DFT results

r2SCAN predicts that monoclinic Ga2Sc3AlN4P2 (space group Cm, no. 8) has an average Al nearest-neighbor distance of 1.843 angstrom and an average Sc nearest-neighbor distance of 2.097 angstrom.